Simulation summary

We ran r2SCAN+rVV10 on PdSiS₃ [C2/m, no. 12] and found that its lattice parameter a is 14.00 Å, its length of lattice vector b is 3.402 Å, its unit-cell edge length c is 9.077 Å, its D_calc is 3.707 g/cm3, its mean NN distance is 2.178 Å and its β (conventional cell) is 107.0 deg.